| Formula | Space group | System | Theory | Calculated energy gap [eV] |
|---|---|---|---|---|
| Ti4Cr | I4/m | +1.5% (001) biaxial strain | PBEsol | 0.00 |
| Zr2SSeTe2 | P3m1 | ε_[11-20] = -0.5%, uniaxial | HSE06+D3(BJ) | 0.00 |